{"formula": "amorphous In-Zn oxide (In:Zn = 2:1)", "case": "H atom (neighbours In at 1.83 Å (which has 5 O), In at 2.08 Å (5 O), In at 2.37 Å (6 O); nearest O at 2.42 and 2.46 Å) at interstitial H (charge -1; as H on metal; nearest metals In at 1.8 Å, In at 2.1 Å, In at 2.4 Å, Zn at 3.0 Å and Zn at 3.1 Å)", "xc": "LAK on r²SCAN geometries", "remark": "such values missed their lab check, which had only other elements; a learned potential made the glass; usually not the lowest form at this charge", "C_Q(²H) [MHz]": 0.041, "electric field gradient asymmetry parameter": 0.47}